1. HgPdP2O7 (space group C2/c), at 300 K: r²SCAN frequency at 90% cumulative lattice thermal conductivity 277 cm-1
2. LaMnSi2 (space group Pnma): r2SCAN + spin-orbit coupling La orbital moment for magnetization along the c axis -0.006 Bohr magnetons, Mn orbital moment for magnetization along the c axis 0.019 Bohr magnetons, μ_orb of La (spins ∥ b) -0.004 Bohr magnetons, μ_orb of Mn (spins ∥ b) 0.017 Bohr magnetons
3. CuAuSb3 (space group P-6c2): r²SCAN abs(CQ) for Au 184 MHz, highest nuclear quadrupole resonance frequency of gold 92.0 MHz
4. MgSiAsP (space group Cc), point defect Gd_Mg: r2SCAN with HSE06 band edges (remark: 4f levels left out) charge-state transition level (+1/0) referenced to the VBM 1.82 eV, donor ionization energy (+1/0) 0.04 eV
5. Pn-3m Ag2O(100) on P4/nmm SrHBr(001): r2SCAN+rVV10 work of separation W_sep 0.39 J/m^2
6. AgRhIO6 (space group P-31c): HSE06 maximum absolute local magnetic moment on Rh (atomic-sphere integration) 0.48 Bohr magnetons, maximum absolute local magnetic moment on Ag (atomic-sphere integration) 0.13 Bohr magnetons
7. Ba4GeO (space group C2/c): r²SCAN cell volume per atom 44 Å3/atom
8. Dy2O3 (space group Ia-3), at 300 K: r²SCAN frequency at 50% cumulative lattice thermal conductivity 47 cm-1, frequency at 90% cumulative lattice thermal conductivity 113 cm-1
9. Ni2Si (101) (Pnma) grown on Mg3BN3 (10-12) (P6_3/mmc): r2SCAN+rVV10 (remark: this method failed a lab check: work of separation) work of separation W_sep 1.87 J/m^2
10. ZrTaN (space group P4/nmm): r²SCAN width of the energy range where the principal components of Re ε differ in sign 0.00 eV
11. MgFeB4 (space group Cmmm): r2SCAN + spin-orbit coupling Fe orbital moment for magnetization along the c axis 0.040 Bohr magnetons, μ_orb of Fe (spins ∥ b) 0.008 Bohr magnetons
12. Ti2AlN (0001) (P6_3/mmc) grown on ZnAl2O4 (111) (Fd-3m): r2SCAN+rVV10 interface dipole 0.71 eV
13. Sc2Al (space group P63/mmc): r²SCAN T_Curie 105 K
14. TaPtGa (space group P63/mmc): r²SCAN electric field gradient Vzz at Pt 10.6 ×10²¹ V/m², EFG asymmetry parameter η at the Pt site 0.00
15. YMn3Si2 (space group P6/mmm): r2SCAN + spin-orbit coupling magnetocrystalline anisotropy energy per unit volume 0.19 MJ/m³, MCA energy 0.038 meV per magnetic atom
16. Mn2NiAl (space group I-4m2): r2SCAN + spin-orbit coupling magnetocrystalline anisotropy energy per unit volume 0.52 MJ/m³, MCA energy 0.082 meV per magnetic atom
17. Hf2IrCu (space group P21/m), 193Ir Mössbauer spectrum: r²SCAN Ir quadrupole splitting 4.57 mm/s, electric field gradient Vzz at Ir 29.2 ×10²¹ V/m², EFG asymmetry parameter η at the Ir site 0.28
18. V4WPt5 (space group P4/mmm): r2SCAN + spin-orbit coupling magnetocrystalline anisotropy energy per unit volume -1.78 MJ/m³, MCA energy -0.40 meV per magnetic atom
19. Cu2ZnHfS4 (space group I-42m): r²SCAN √⟨u_c²⟩ of Cu at 298 K 0.153 Å, 298 K rms displacement ⟨u_⊥c²⟩^(1/2) of copper atoms 0.134 Å, √⟨u_c²⟩ of Zn at 298 K 0.116 Å, 298 K rms displacement ⟨u_⊥c²⟩^(1/2) of zinc atoms 0.122 Å, √⟨u_c²⟩ of Hf at 298 K 0.103 Å, 298 K rms displacement ⟨u_⊥c²⟩^(1/2) of hafnium atoms 0.097 Å
20. Mg6ZnVO8 (space group P4/mmm): r2SCAN + spin-orbit coupling magnetocrystalline anisotropy energy per unit volume 0.0071 MJ/m³, MCA energy 0.0068 meV per magnetic atom
21. Pd (001)–α-cristobalite-type SiO2 (001) interface: r2SCAN+rVV10 (remark: this method failed a lab check: a work of adhesion's change between two substrates) work of separation W_sep 0.31 J/m^2, Wad (capped at 2γ_metal) 0.31 J/m^2, contact angle 148 deg
22. Ba4InSbO8 (space group Cmmm), holes in the valence band: HSE06 + spin-orbit coupling absolute Seebeck coefficient S(T = 300 K) at doping level N = 1e+18 cm⁻³ 643 μV K⁻¹, absolute Seebeck coefficient S(T = 300 K) at doping level N = 1e+19 cm⁻³ 445 μV K⁻¹, absolute Seebeck coefficient S(T = 300 K) at doping level N = 1e+20 cm⁻³ 251 μV K⁻¹, absolute Seebeck coefficient S(T = 300 K) at doping level N = 1e+21 cm⁻³ 91 μV K⁻¹
23. VFeCoZn (space group F-43m): r2SCAN + spin-orbit coupling magnetocrystalline anisotropy energy per unit volume -0.14 MJ/m³, MCA energy -0.020 meV per magnetic atom
24. HfZrPt4Zn2 (space group P4/mmm): r²SCAN electric field gradient Vzz at Pt -8.83 ×10²¹ V/m², EFG asymmetry parameter η at the Pt site 0.17